Calculations on Na4LiI5 [#71] with hybrid DFT (HSE06) yield a calculated smallest direct gap of 4.82 eV.
Calculations on μ-Nb7Ni6 with DFT (PBE) yield a bulk modulus B0 of 198 GPa.